Computed values

Within MS-B86bl, the (11-20) facet of rhombohedral Mg4RhPd2Au [R-3m, #166] (11.1 Å thick film) is found to have a density of states within about 0.2 eV of the Fermi energy of 0.370 states/eV per atom.
La2NiRuO6 [P21/c] was studied in BEEF-vdW, where its theoretical largest energy gap near the Fermi level equals 0.383 eV and its theoretical ε(lowest unoccupied) − ε(highest occupied) equals 0.000 eV.
Within SevenNet-0 (machine-learned potential), a neutral vacant indium site (Va_In) (6-fold site) in rhombohedral CuIn4MnSe8 [R3m, #160] (28-atom supercell, referenced to the pure elements) is found to have an energy of formation of 2.50 eV.
The (100) surface of PtCu2Al [I-4m2] (7.5 Å film) was studied in SevenNet-l3i5 (machine-learned potential), where its E_surf equals 1.65 J/m^2.
A neutral S vacancy in Ag3TaSSe3 [R3m] (32-atom cell) was studied in B1WC, where its theoretical largest energy gap near the Fermi level equals 2.448 eV and its theoretical ε(lowest unoccupied) − ε(highest occupied) equals 2.448 eV.
Within HISS, the (100) facet of orthorhombic Y2GaSi2 [Immm, #71] (6.0 Å thick film) (remark: doubtful: it includes the strain energy of another functional's geometry) is found to have an E_surf of 1.46 J/m^2.
orthorhombic Si7C5Ge2 [Imm2, #44] was studied in PBEsol, where its density of states within about 0.4 eV of the Fermi energy equals 0.115 states/eV per atom.
Within LDA, the (11-20) facet of trigonal HgZn2S2Se [P3m1, #156] (7.9 Å thick film) is found to have an electron affinity (EA) of 4.38 eV.
The (110) facet of tetragonal ordered Hf0.5Zr1.5Au [P4mm, #99] (6.9 Å thick film) was studied in r²SCAN, where its E_surf equals 1.89 J/m^2.
Tantalum at the zirconium position (Ta_Zr) in rhombohedral Zr3Mo3N4 [R32, #155] (substituted fraction x = 1/12) was studied in r²SCAN, where its lattice parameter along the a axis equals 5.282 Å, its c-axis lattice parameter equals 15.68 Å, its average bond length at the dopant site (4 nearest neighbors) equals 2.207 Å and its volumetric strain based on volume per atom equals -0.617 %.
Within r²SCAN, a neutral C interstitial in Zr2N [P-3m1] (27-atom cell, N-rich) is found to have an energy of formation of -2.16 eV.
The (10-10) facet of trigonal Ti3IrCo2 [P-3m1, #164] (3.7 Å thick film) was studied in PBEsol, where its density of states within about 0.2 eV of the Fermi energy equals 0.881 states/eV per atom and its largest on-site spin moment equals 0.000 μ_B.
orthorhombic NiPdAuZn [Pmmm, #47] was studied in HSE06 (remark: doubtful: the cell isn't fully relaxed), where its theoretical Eg equals 0.00 eV.
Within PBEsol+DMFT, orthorhombic iron monoaluminide (FeAl) [Imma, #74] is found to have a largest long-lived d-shell local moment in the paramagnetic state of 0.944 μ_B and a largest instantaneous d-electron local moment of 1.897 μ_B.
The (100) facet of orthorhombic ScZr2Co [Pnma, #62] (9.2 Å thick film) was studied in PBEsol, where its E_surf equals 1.92 J/m^2.
Bismuth at the tellurium position (Bi_Te) in orthorhombic ordered ZnS0.75Te0.25 [Amm2, #38] (substituted fraction x = 1/4) was studied in HSE06 (remark: doubtful: a hybrid seldom loses a moment, so this one has probably kept a false state from its start), where its theoretical largest energy gap near the Fermi level equals 0.455 eV, its theoretical ε(lowest unoccupied) − ε(highest occupied) equals 0.000 eV, its net magnetic moment of the simulation cell (spin only) equals 0.000 μ_B and its largest on-site spin moment equals 0.000 μ_B.
Within HSE06, the (010) facet of monoclinic LaVOSe2 [C2/m, #12] (7.8 Å thick film) is found to have a total magnetic moment per atom of 0.40 μ_B/atom.
Within HSE06, neutral antisite titanium on the copper sublattice (Ti_Cu) in tetragonal Ti2WCu [P4/mmm, #123] (32-atom supercell) is found to have a density of states within about 0.4 eV of the Fermi energy of 0.756 states/eV per atom.
Within r²SCAN+D3(BJ)-ATM, neutral antisite lanthanum on the silver sublattice (La_Ag) in rhombohedral La3Pd2Ag [R-3c, #167] (24-atom supercell, referenced to the pure elements) is found to have an energy of formation of 0.95 eV.
Within DD-r²SCANH, monoclinic Sc3In2AlN6 [P2/m, #10] is found to have a theoretical largest energy gap near the Fermi level of 2.190 eV and a theoretical ε(lowest unoccupied) − ε(highest occupied) of 2.190 eV.
In2Te5 [Cmc21] was studied in r²SCAN+D3(BJ) (remark: doubtful), where its hole eff. mass (directional harmonic avg.) equals 0.380 m0.
A (10-10) film of Zr2NiZn3 (about 9 Å thick (on the ordered crystal's own axes), with Li for the outermost Zn) was studied in HSE06, where its density of states within about 0.2 eV of the Fermi energy equals 0.465 states/eV per atom, its spin polarization near the Fermi level equals 2.14 % and its largest on-site spin moment equals 0.784 μ_B.
triclinic SrMo3W3S8 [P1, #1] was studied in r²SCAN (remark: doubtful: the cells may differ in a second way, such as a distortion that only some of them made, so their differences needn't come from the stated change), where its density of states within about 0.4 eV of the Fermi energy equals 0.382 states/eV per atom and its ΔH_mix relative to SrMo6S8 (R-3) and SrW6S8 (R-3) equals -13.62 meV atom⁻¹.
Within PET-OMat-S (machine-learned potential), a neutral vacant nitrogen site (Va_N) (next to 4 V and 2 W) in orthorhombic V2W2CN3 [Fmm2, #42] (24-atom supercell, referenced to the pure elements) is found to have an energy of formation of 2.95 eV.
The (110) facet of tetragonal zinc oxide (ZnO) [I4/m, #87] (11.6 Å thick film) was studied in vdW-DF2 (remark: doubtful: it includes the strain energy of another functional's geometry), where its E_surf equals 0.53 J/m^2.
Manganese at the tin position (Mn_Sn) in rock salt tin selenide (substituted fraction x = 1/16) was studied in N12 (remark: doubtful), where its substitutional energy equals 0.98 eV.
Neutral antisite rhodium on the chromium sublattice (Rh_Cr) in tetragonal CrIr2Rh [I4/mmm, #139] (32-atom supercell, referenced to the pure elements) was studied in SevenNet-0 (machine-learned potential), where its energy of formation equals 0.99 eV.
Within r²SCAN, Ru substituting for Ca in CaWO4 [I41/a] (1 in 8) (remark: doubtful) is found to have a theoretical largest energy gap near the Fermi level of 1.024 eV.
tetragonal Y4HfRh5 [P4/mmm, #123] was studied in MACE-MPA-0 (machine-learned potential), where its formation energy equals -0.86 eV/atom.
Within PBEsol, neutral antisite tellurium on the antimony sublattice (Te_Sb) (site 3 of 3) in a sheet of ScSbSe2Te (30-atom supercell) (remark: doubtful) is found to have a net magnetic moment of the simulation cell (spin only) of 0.330 μ_B and a largest on-site spin moment of 0.083 μ_B.
Within PBEsol, monoclinic CsCuTiSe3 [P21/m, #11] is found to have a formation energy of -1.01 eV/atom.
The (110) facet of tetragonal MnSn4Te5 [I4, #79] (13.8 Å thick film) was studied in r²SCAN (remark: not the ground state), where its E_surf equals 0.22 J/m^2.